- Ag2Cu7 [Immm], (110) surface, 8.4 Å film: DFT-PBEsol density of states within about 0.2 eV of the Fermi level 0.307 states/eV per atom
- Au₄InSnSb₂ [I4/mmm]: hybrid DFT (HSE06) (remark: doubtful) density of states within about 0.2 eV of the Fermi level 0.440 states/eV per atom
- Pd3AuSb8 [R-3], (0001) surface, 7.5 Å film: r²SCAN+SOC density of states within about 0.2 eV of the Fermi level 0.565 states/eV per atom
- Ti₆BP₂ [P-62m], (10-10) slab, d_slab = 22.6 Å: BLYP density of states within about 0.2 eV of the Fermi level 0.711 states/eV per atom
- ScGe₃ [Cmcm], (001) slab, d_slab = 9.5 Å: hybrid DFT (HSE06) density of states within about 0.2 eV of the Fermi level 0.377 states/eV per atom
- La₅Cu₄Zn [P4/mmm], (101) slab, d_slab = 10.6 Å: DFT (r2SCAN) density of states within about 0.2 eV of the Fermi level 0.872 states/eV per atom
- AgCu₆ [Immm], (110) slab, d_slab = 8.4 Å: DFT (LDA) density of states within about 0.2 eV of the Fermi level 0.319 states/eV per atom
- ScNiSn, (100)-oriented film, film thickness ~10 Å: DFT-PBEsol density of states within about 0.2 eV of the Fermi level 0.617 states/eV per atom
- Hf₂RuZn [P4/mmm], (110) slab, d_slab = 13.6 Å: DFT (LDA) density of states within about 0.2 eV of the Fermi level 0.530 states/eV per atom
- V₄MoPt₅ [P4/mmm], (110) slab, d_slab = 7.6 Å: hybrid DFT (HSE06) density of states within about 0.2 eV of the Fermi level 0.784 states/eV per atom
- TaW5Mo6 [Immm], (001) surface, 20.1 Å film: DFT-PBEsol (remark: doubtful) density of states within about 0.2 eV of the Fermi level 0.606 states/eV per atom
- RhPd4Ni4 [I4/mmm], (100) surface, 7.9 Å film: hybrid DFT (HSE06) (remark: doubtful: the cells may be in different spin or electronic states, so their differences needn't come from the stated change) density of states within about 0.2 eV of the Fermi level 0.287 states/eV per atom, spin polarisation near the Fermi level -26.00 %, largest spin moment on one atom 1.395 μB
- CaCoSb₂ [P4/nmm], (101) slab, d_slab = 7.8 Å: DFT-PBEsol density of states within about 0.2 eV of the Fermi level 0.470 states/eV per atom, largest spin moment on one atom 0.000 μB
- ScNiAl2 [Cmcm], (001) surface, 16.6 Å film: GAM density of states within about 0.2 eV of the Fermi level 0.623 states/eV per atom
- Ti2MoGa2 [P4/mbm], (100) surface, 13.5 Å film: vdW-DF-cx density of states within about 0.2 eV of the Fermi level 0.910 states/eV per atom
- La₂Mn₂O₃Se₂ [I4/mmm], (100) slab, d_slab = 6.0 Å: hybrid DFT (HSE06) (remark: not the ground state) density of states within about 0.2 eV of the Fermi level 0.068 states/eV per atom, spin polarisation near the Fermi level 80.11 %, largest spin moment on one atom 4.203 μB
- Ru2CoNiGe4 [Cm], (010) surface, 5.6 Å film: DFT-PBEsol density of states within about 0.2 eV of the Fermi level 0.671 states/eV per atom
- Pt₄AgZn₅ [P4/mmm], (110) slab, d_slab = 8.0 Å: DFT (LDA) density of states within about 0.2 eV of the Fermi level 0.382 states/eV per atom
- Ag5Al6 [C2/m], (001) surface, 13.3 Å film: DFT-PBEsol (remark: doubtful) density of states within about 0.2 eV of the Fermi level 0.379 states/eV per atom
- PrCo₂Si₂ [I4/mmm], (100) slab, d_slab = 3.9 Å: MS-PBEl density of states within about 0.2 eV of the Fermi level 2.194 states/eV per atom, spin polarisation near the Fermi level 39.08 %, largest spin moment on one atom 0.422 μB
- Hf₅ZrRu₆ [Cmmm], (010) slab, d_slab = 20.5 Å: hybrid DFT (HSE06) density of states within about 0.2 eV of the Fermi level 0.281 states/eV per atom
- YFePdSi2 [I-4m2], (100) surface, 9.9 Å film: DFT (r2SCAN) (remark: doubtful) density of states within about 0.2 eV of the Fermi level 0.576 states/eV per atom, spin polarisation near the Fermi level -6.68 %, largest spin moment on one atom 2.384 μB
- Ti2Mo3 [C2/m]: DFT-PBEsol density of states within about 0.2 eV of the Fermi level 1.042 states/eV per atom
- Cu2SbTe3 [Cc], (010) surface, 7.3 Å film: DFT (r2SCAN) density of states within about 0.2 eV of the Fermi level 0.701 states/eV per atom